First-principles data

Calculations on Ag on Si's site in alpha-quartz SiO2 (space group P3221) (net spin 1 μB at charge -2 and 0 μB at charge -3, in a metastable form at charge -2) with HISS (remark: an unsure charge correction) yield a mass-weighted atomic displacement between the relaxed -2 and -3 charge states of 11.32 amu^½ Å and a maximum atomic displacement between charge states -2 and -3 of 0.93 Å. Calculations on an O atom (bonded to 3 In and 1 Ga; 3.14 Å from the defect) at an O vacancy holding one H (charge -1; as H on metal; the missing O was bonded to 4 In; nearest metals In at 2.2 Å, In at 2.3 Å, In at 2.5 Å, In at 2.6 Å and Ga at 3.5 Å) in amorphous In-Ga-Zn oxide (In:Ga:Zn = 3:1:1) with r2SCAN (remark: such values missed their lab check; a learned potential made the glass; it may ionize in a larger cell; metals trap two of the electrons, and in HSE06 such forms are almost never as stable as charge +1; the sign means little, as η is near 1) yield a NQCC C_Q for ¹⁷O of 3.02 MHz and an electric-field-gradient (EFG) asymmetry η of 0.90.